Mg6S2Se3Te [P3m1] by WC (remark: doubtful: it includes the strain energy of another functional's geometry) → E_f -1.21 eV/atom
Si2GeSn [No. 160] by PBE → E_f 0.13 eV/atom
Ta2O5 (tantala) [No. 12], initialized in the C2/m phase by PBE (remark: doubtful: it includes the strain energy of another functional's geometry) → E_f -2.85 eV/atom; vs experiment: Ta2O5 (β): formation enthalpy = -489 kcal/mol (powder, 298.15 K, combustion bomb calorimetry)
Mn2CoCuSb2 [No. 160] by LDA (remark: doubtful: it includes the strain energy of another functional's geometry) → E_f 0.15 eV/atom
TaReS2Te2 [P-6m2] by PBE+D3(BJ) → E_f -0.27 eV/atom
Li5GeP3 [No. 15] by LDA (remark: doubtful: it includes the strain energy of another functional's geometry) → E_f -0.53 eV/atom
PtCuNi [No. 216] by PET-OMat-S (machine-learned potential) → E_f 0.37 eV/atom
Ti4Ir7Co [C2/m] by r2SCAN (remark: doubtful: it includes the strain energy of another functional's geometry) → E_f -0.41 eV/atom
PtGe3SeSTe2 [No. 6] by PET-OMat-S (machine-learned potential) → E_f -0.07 eV/atom
MgGa2As2 [No. 166] by r2SCAN → E_f -0.43 eV/atom
Ba2EuWO6 [No. 12] by PBE+U → E_f -3.00 eV/atom
ZrPtS4 [No. 12] by PBE+D3(BJ) → E_f -0.99 eV/atom